## Ba2LaNbO6 (I4/m)
r2SCAN meta-GGA results
ΔHf: -3.29 eV/atom